First-principles data

Formula & Space group & Method & E_hull [meV/atom] & Cohesive energy [eV per atom] & Theoretical density [g/cc] \\
\hline
La₂Ti₃O₉ & P2₁, no. 4 & r²SCAN & 90 & 6.88 & 4.75 \\
NiCo₄VS₈ & R3m, no. 160 & r²SCAN & 29 & 4.34 & 4.75 \\